Formula, System, Functional, Shortest bond from adsorbate C to surface Ir [Å], Longest C-C bond length within the adsorbate [Å], C-H bond length within the adsorbate [Å]
CCHC on O-precovered Ir(211) (5.5 O/nm²), 1.09 nm² of surface per periodic cell, rev-vdW-DF2, 1.96, 1.49, 1.09